Simulation summary

* H1 O6 P2 Tl1 (space group #2): r2SCAN + spin-orbit coupling hole-band spin splitting 0.00 meV, linear-in-k valence-band spin-splitting parameter 0.00 eV Å, conduction-band spin splitting 0.00 meV, SOC-induced spin-splitting parameter α (conduction band) 0.00 eV Å
* As1 In2 Pd3 (space group #63): r2SCAN meta-GGA small-sphere absorption in water over the 400–700 nm range 20 μm²/μm³, small-sphere absorption in water over the 700–1350 nm range 5.3 μm²/μm³
* Nb2 Se2 Te4 Ti1 (space group #160): r2SCAN+rVV10 mean net atomic charge of Ti from Bader analysis 1.67 e, mean net atomic charge of Nb from Bader analysis 1.19 e, mean net atomic charge of Te from Bader analysis -0.58 e, mean net atomic charge of Se from Bader analysis -0.87 e
* Co1 Mn1 Si2 (space group #4): r2SCAN meta-GGA ΔE_f -0.36 eV per atom